Simulation summary

[r2SCAN+U] MgCr2O4 (Fd-3m), gap: HSE06, wavelength: 589, thickness: 500: calculated Kane energy EP of the lowest direct interband transition = 0.01 eV
[r²SCAN] monoclinic Mg1 P4 (P21/c, No. 14), gap: HSE06, wavelength: 589, thickness: 500: calculated Kane energy EP of the lowest direct interband transition = 0.00 eV
[r²SCAN] tetragonal In4 P3 Sb1 (P-4m2, No. 115), gap: HSE06, wavelength: 589, thickness: 500: calculated Kane energy EP of the lowest direct interband transition = 4.39 eV
[r2SCAN+rVV10] orthorhombic Al1 As2 In3 P2 (Pmc21, No. 26), gap: HSE06, wavelength: 589, thickness: 500: calculated Kane energy EP of the lowest direct interband transition = 4.31 eV